[HSE06@PBE] In3P2As in P3m1: theoretical lowest direct band-gap energy E_dir = 0.898 eV
[HSE06@PBE] In3Al2GaP3As3 in Cm, -3% uniaxial strain along [001]: theoretical lowest direct band-gap energy E_dir = 1.753 eV